Calculated properties

At the GW (G₀W₀@PBE) level, ordered Zr0.75Ti0.25O2 (space group I-42m) shows a calculated smallest direct gap of 5.212 eV. Experimentally, unstrained SnS2 (CdI2 type, P-3m1) has a smallest direct gap of 2.88 eV (single crystal, forbidden direct transitions, optical absorption). According to r2SCAN meta-GGA, 2H-SnS2 (space group P-3m1) (-3.6% uniaxial strain along [1-100], other dimensions held) has a calculated smallest direct gap of 2.202 eV. According to PET-OMAD-S (machine-learned potential), ordered In0.5Al0.5P0.5Sb0.5 (space group Pmm2) (P = 2 GPa) has a volume of 21 Å³/atom. According to DFT-LDA, AlGaNP (space group Pmm2) (+1% equibiaxial strain in (010), other strain components zero) (remark: doubtful) has a density of states within about 0.2 eV of the Fermi level of 0.037 states/eV per atom.